First-principles data

When Au$_\text{Hf}$ in HfC (space group Fm$\bar{3}$m, no. 225) is calculated with PBEsol on r²SCAN geometries (remark: not checked against measurements), the dissolution energy of Au with elemental bulk Au and Hf as reference states is 7.12 eV.

We ran RPBE on r²SCAN geometries on Ca$_\text{Ta}$ in Ta$_{2}$C (space group P$\bar{3}$m1, no. 164) (remark: not checked against measurements) and found that its dissolution energy of Ca with elemental bulk Ca and Ta as reference states is 3.56 eV.

We ran r²SCAN on vacancy-trapped sulfur in Ta (space group P4$_{2}$/mnm, no. 136) (the lowest of the inequivalent Ta sites, S next to 8 Ta, including the vacancy's formation, S taken from H2S with release of H2) (remark: not checked against measurements) and found that its E$_{sol}$ (no ZPE) is -0.38 eV and its E$_{sol}$ (with ZPE) is -0.48 eV.

We ran r²SCAN on Cl$_\text{i}$ in MoSi$_{2}$ (space group I4/mmm, no. 139) (most stable site, Cl next to 2 Mo and 6 Si, Cl taken from Cl2 gas) (remark: not checked against measurements) and found that its E$_{sol}$ (no ZPE) is 8.25 eV and its E$_{sol}$ (with ZPE) is 8.30 eV.

We ran r²SCAN+rVV10 on r²SCAN geometries on a single Y interstitial in amorphous SiO$_{2}$ containing one OH group for every six Si atoms (charge +3, Fermi level at mid-gap, mean over cells' lowest sites) (remark: not checked against measurements; the glass is a bond-switching model) and found that its solution energy with bulk yttrium as the reference state is -0.89 eV and its solution energy (atomic Y reference) is -5.22 eV.

We ran r²SCAN on Be$_\text{Ta}$ in AlTa$_{2}$C (space group P6$_{3}$/mmc, no. 194) (remark: not checked against measurements) and found that its dissolution energy of Be with elemental bulk Be and Ta as reference states is 2.37 eV.

When Re$_\text{W}$ in WC (space group P$\bar{6}$m2, no. 187) is calculated with r²SCAN (remark: not checked against measurements), the dissolution energy of Re with elemental bulk Re and W as reference states is 0.07 eV.

We ran RPBE on rescaled r²SCAN geometries on Cl bound to the Al vacancy in AlTi$_{2}$N (space group P6$_{3}$/mmc, no. 194) (Cl next to 3 Ti, including the vacancy's formation, Cl taken from HCl with release of H2, removed Al referred to the pure element) (remark: not checked against measurements) and found that its E$_{sol}$ (no ZPE) is 2.65 eV and its solution energy including r2SCAN zero-point energy is 2.65 eV.

We ran optB86b-vdW on r²SCAN geometries on Be on Ni's site in NiSi2 (space group Fm-3m) (rich limits set by the pure elements or spontaneous vacancies, ignoring other compounds) (remark: not checked against measurements) and found that its dissolution energy of Be from bulk Be (Ni-rich) is 1.99 eV and its dissolution energy of Be from bulk Be (Si-rich) is 1.01 eV.

When an extra Sn atom in phosphosilicate glass with one P to eight Si (charge +1, Fermi level at mid-gap, mean over cells' lowest sites) is calculated with r²SCAN+rVV10 on r²SCAN geometries (remark: not checked against measurements; the glass is a bond-switching model), the solution energy with bulk tin as the reference state is 1.72 eV and the solution energy (atomic Sn reference) is -1.66 eV.

We ran r²SCAN on Rh on Si's site in TiSi2 (space group Cmcm) (the lowest of the inequivalent sites) (remark: not checked against measurements) and found that its dissolution energy of Rh with elemental bulk Rh and Si as reference states is -0.82 eV.

When Ga$_\text{i}$ in IrO$_{2}$ (space group P4$_{2}$/mnm, no. 136) is calculated with RPBE on r²SCAN geometries (remark: not checked against measurements), the E$_{sol}$(Ga) vs. bulk Ga is 2.25 eV.

We ran RPBE on r²SCAN geometries on Zn$_\text{N}$ in V$_{2}$N (space group P$\bar{3}$1m, no. 162) (the lowest of the inequivalent sites) (remark: not checked against measurements) and found that its E$_{sol}$(Zn) vs. bulk Zn and N$_{2}$ is 6.41 eV.

We ran r²SCAN+rVV10 on r²SCAN geometries on an In atom inserted into amorphous La$_{2}$Si$_{2}$O$_{7}$ (charge 0, mean over cells' lowest sites) (remark: not checked against measurements; a learned potential made the glass) and found that its solution energy with bulk indium as the reference state is 1.84 eV and its solution energy (atomic In reference) is -0.80 eV.

When Zn$_\text{Ta}$ in TaTiN$_{2}$ (space group I4$_{1}$/amd, no. 141) (an ordered alloy) is calculated with RPBE on r²SCAN geometries (remark: not checked against measurements), the dissolution energy of Zn with elemental bulk Zn and Ta as reference states is 2.02 eV.

We ran RPBE on r²SCAN geometries on Pt$_\text{i}$ in NbN (space group P$\bar{6}$m2, no. 187) (remark: not checked against measurements; it pushes an atom of N off its site) and found that its E$_{sol}$(Pt) vs. bulk Pt is 10.73 eV.

When one Sc interstitial in carbon-doped oxide (SiCOH) with a methyl-to-Si ratio of 1/3 (charge 0, mean over cells' lowest sites) is calculated with r²SCAN+rVV10 on r²SCAN geometries (remark: not checked against measurements; the glass is a bond-switching model), the solution energy with bulk scandium as the reference state is 0.92 eV and the solution energy (atomic Sc reference) is -3.28 eV.

We ran PBEsol on r²SCAN geometries on a bismuth atom occupying an iridium lattice site in orthorhombic iridium monosilicide (IrSi) (space group Pnma) (remark: not checked against measurements) and found that its dissolution energy of Bi with elemental bulk Bi and Ir as reference states is 4.22 eV.

When an extra Ir atom in silicon-rich hydrogenated amorphous silicon nitride (SiN:H) with 13% H (charge +3, Fermi level at mid-gap, mean over cells' lowest sites) is calculated with HSE06 on r²SCAN geometries (remark: not checked against measurements; the glass is a bond-switching model), the solution energy (atomic Ir reference) is -3.15 eV.

We ran r²SCAN+rVV10 on rescaled r²SCAN geometries on I bound to the Ta vacancy in TaN (space group P$\bar{6}$m2, no. 187) (I next to 6 N and 8 Ta, including the vacancy's formation, I taken from HI with release of H2, removed Ta referred to the pure element) (remark: not checked against measurements) and found that its E$_{sol}$ (no ZPE) is 9.13 eV and its solution energy including r2SCAN zero-point energy is 9.15 eV.

We ran PBEsol on r²SCAN geometries on interstitial Ir in Pd2Si (space group P-62m) (remark: not checked against measurements; it pushes an atom of Pd off its site) and found that its E$_{sol}$(Ir) vs. bulk Ir is 0.90 eV.

When one HF molecule in Si$_{52}$N$_{56}$H$_{16}$ supercell representing Si-rich amorphous SiN:H with 13 at% H (at one cell's lowest site, centred 2.06 Å from the nearest atom of the undisturbed glass, closest contact H to N 1.54 Å) is calculated with r²SCAN on r²SCAN+rVV10 geometries (remark: not checked against measurements; the glass is a bond-switching model; for the intact gas, which may also react with the glass), the dissolution energy (referenced to the free gas, negative if favorable) is -0.19 eV.

We ran PBE0-D3(BJ) on r²SCAN+rVV10 geometries on one triplet O2 molecule in vitreous GeS$_{2}$ (at one cell's lowest site, centred 3.28 Å from the nearest atom of the undisturbed glass, closest contact O to S 3.15 Å) (remark: not checked against measurements; a learned potential made the glass; the search can miss sites where the gas takes an electron or reacts) and found that its dissolution energy (referenced to the free gas, negative if favorable) is -0.17 eV.

We ran RPBE on r²SCAN geometries on Os$_\text{i}$ in MoN (space group Pnma, no. 62) (remark: not checked against measurements; the perfect host can distort, which makes this less sure) and found that its E$_{sol}$(Os) vs. bulk Os is 7.58 eV.